Calculations on an O3≡Si• dangling bond near the SiO$_{2}$/Si$_{0.5}$Ge$_{0.5}$(001) interface, with the Si$_{0.5}$Ge$_{0.5}$ pseudomorphically strained to Si (3.6 Å into the amorphous SiO2 from interface 2, total charge 0, reaction: Si-F + H2O → Si-OH + HF) with RPBE (remark: one path at one site in one model; not checked against measurements) yield an E$_{a}$ (forward) of 1.23 eV.
With r²SCAN+rVV10, we obtain for trivalent Si center back-bonded to two Si atoms and one O atom near the Si(001)/Al$_{2}$O$_{3}$ interface (0.6 Å into the Si from interface 2, the lower (001) face of Si against Al2O3, total charge 0, reaction: Si-H + H2O → Si-OH + H2) (remark: one path at one site in one model; not checked against measurements) an E$_{a}$ (forward) of 1.32 eV, an activation energy for the reverse reaction, E$_{a}$,r of 1.46 eV and an energy of reaction (final minus initial state) of -0.14 eV.
Calculations on trivalent Ge center back-bonded to two Ge atoms and one O atom near the Ge(001)/Al$_{2}$O$_{3}$ interface (0.9 Å into the Ge from interface 1, the upper (001) face of Ge against Al2O3, total charge 0, reaction: Ge-H → bare Ge + H in a nearby bond) with RPBE (remark: one path at one site in one model; the bonds that change differ from those named; not checked against measurements) yield an E$_{a}$ (forward) of 1.77 eV, an activation energy for the reverse reaction, E$_{a}$,r of 1.14 eV and an energy of reaction (final minus initial state) of 0.63 eV.
With DFT-r2SCAN, we obtain for the •Si≡O3 defect near the SiO$_{2}$/Si(110) interface (4.3 Å into the amorphous SiO2 from interface 2, total charge 0, reaction: Si-H + H2O → Si-OH + H2) (remark: one path at one site in one model; may include a change elsewhere in the stack; the reactants have a lower arrangement; not checked against measurements) an E$_{a}$ (forward) of 0.88 eV and an energy of reaction (final minus initial state) of -1.26 eV.